Computed values

| compound | symmetry | system | method | formation energy of a vacancy of the most electronegative species [eV] | net magnetic moment of the vacancy supercell relative to the pristine supercell [μB] |
|---|---|---|---|---|---|
| KNaCl2 | R-3m | neutral Cl vacancy | DFT (r2SCAN) | 4.92 | 1 |
| HfSiO4 | #216 | neutral missing O atom (V_O) | DFT (r2SCAN) | 6.08 | 0.00 |